First-principles data

formula & space group & system & experiment & functional & result \\
\hline
InTaF3 & P1 & - & - & DFT (r2SCAN) & ρ 6.35 g/cm^3; energy relative to competing phases 37 meV/atom; cohesive energy (E$_{coh}$) 5.07 eV atom⁻¹; electronic density of states at the Fermi level N(E$_F$) 0.11 per eV per atom \\
ZnMnO$_2$ & I$\bar{4}$2d & - & - & DFT (r2SCAN) & ρ 5.13 g/cm^3; energy relative to competing phases 15 meV/atom; cohesive energy (E$_{coh}$) 4.35 eV atom⁻¹ \\
In$_2$RuMoSe$_6$ & P$\bar{1}$ & - & - & r2SCAN+rVV10 & ρ 5.91 g/cm^3; energy relative to competing phases 121 meV/atom; cohesive energy (E$_{coh}$) 3.95 eV atom⁻¹; electronic density of states at the Fermi level N(E$_F$) 0.18 per eV per atom \\
HfInBiSe & P4/nmm & - & - & r2SCAN+rVV10 & ρ 8.92 g/cm^3; energy relative to competing phases 206 meV/atom; cohesive energy (E$_{coh}$) 4.15 eV atom⁻¹; electronic density of states at the Fermi level N(E$_F$) 0.50 per eV per atom \\
InAlNbSe$_5$ & P6$_3$mc & - & - & r2SCAN+rVV10 & ρ 5.30 g/cm^3; energy relative to competing phases 99 meV/atom; cohesive energy (E$_{coh}$) 4.14 eV atom⁻¹; electronic density of states at the Fermi level N(E$_F$) 0.11 per eV per atom \\
HfTiMnNiSi$_2$ & P2$_1$/m & - & - & optB88-vdW & ρ 7.74 g/cm^3; energy relative to competing phases 42 meV/atom; electronic density of states at the Fermi level N(E$_F$) 0.65 per eV per atom \\
Ag4TeO5 & C2/c & - & - & DFT (r2SCAN) & ρ 7.75 g/cm^3; energy relative to competing phases 10 meV/atom; cohesive energy (E$_{coh}$) 3.34 eV atom⁻¹ \\
Cu$_2$RhO$_2$F & P$\bar{1}$ & - & - & DFT (r2SCAN) & ρ 6.55 g/cm^3; energy relative to competing phases 50 meV/atom; cohesive energy (E$_{coh}$) 4.24 eV atom⁻¹; electronic density of states at the Fermi level N(E$_F$) 0.14 per eV per atom \\
Co3AsP & Fd-3m & - & - & r2SCAN+rVV10 & ρ 6.98 g/cm^3; energy relative to competing phases 223 meV/atom; cohesive energy (E$_{coh}$) 4.46 eV atom⁻¹; electronic density of states at the Fermi level N(E$_F$) 0.40 per eV per atom \\
BaAlO$_2$(O$_2$) & P$\bar{1}$ & - & - & DFT (r2SCAN) & ρ 4.04 g/cm^3; energy relative to competing phases 49 meV/atom \\
IrSiTe & P2$_1$/c & non-spin-polarized & - & r2SCAN+rVV10 & ρ 10.00 g/cm^3; cohesive energy (E$_{coh}$) 5.52 eV atom⁻¹ \\
LaRhSe & P6$_3$/mmc & - & - & r2SCAN+rVV10 & ρ 8.34 g/cm^3; cohesive energy (E$_{coh}$) 5.69 eV atom⁻¹; electronic density of states at the Fermi level N(E$_F$) 0.182 per eV per atom \\
La$_{15}$Ge$_9$O & P6$_3$mc & - & - & DFT (r2SCAN) & ρ 6.27 g/cm^3; energy relative to competing phases 33 meV/atom; cohesive energy (E$_{coh}$) 4.90 eV atom⁻¹; electronic density of states at the Fermi level N(E$_F$) 0.58 per eV per atom \\
Fe$_4$VSe$_5$ & P4/n & - & - & r2SCAN+rVV10 & ρ 5.38 g/cm^3; energy relative to competing phases 72 meV/atom; cohesive energy (E$_{coh}$) 4.27 eV atom⁻¹ \\
NiSi2O5 & C2/c & - & - & r2SCAN+U & ρ 3.83 g/cm^3; energy relative to competing phases 117 meV/atom \\
α-ThSi2-type LaSi2 & I41/amd & - & density 5 g/cm³ (tetragonal, ThSi2 type) & DFT (r2SCAN) & ρ 4.94 g/cm^3; cohesive energy (E$_{coh}$) 5.13 eV atom⁻¹; electronic density of states at the Fermi level N(E$_F$) 0.445 per eV per atom \\